[revPBE] Pt9GaSn2 (P-3m1) (remark: doubtful: it includes the strain energy of another functional's geometry): enthalpy of mixing ΔH_mix from the Pm-3m end members Pt3Ga and Pt3Sn = -2.977 meV atom⁻¹